At the HSE level, orthorhombic samarium cobaltite (remark: 4f levels left out) shows a calculated E_g of 3.0 eV. According to GW (G0W0 from r2SCAN), Sc2O2Se (P-3m1) (start: r²SCAN) has a calculated E_g of 2.8 eV.